Computed values

| crystal | symmetry | case | functional | remark | result |
|---|---|---|---|---|---|
| RaI₂Br₂ | No. 1 | - | HSE06 | doubtful: it includes the strain energy of another functional's geometry | formation enthalpy -1.4 eV per atom |
| MAX-phase Mo₂GaC | - | - | PET-MAD-S 1.6 (machine-learned potential) | - | cell volume per atom 13 Å³/atom |
| FeCoHfSi₂ | No. 119 | Va_Fe×, 25-site supercell, all Δμ = 0 relative to the elemental phases | PBEsol | - | E_f 1.1 eV |
| IrNi₂RuCu₂ | No. 12 | - | MACE-MPA-0 (machine-learned potential) | - | cell volume per atom 13 Å³/atom |